First-principles data

[vdW-DF2] WMo₂TiSe₈ (P3m1): N(E) within ~0.4 eV of EF = 0.224 states/eV per atom
[Hartree-Fock] C₅H₅NO₃ (Pnma), at 4 GPa: calculated band gap Eg = 11.34 eV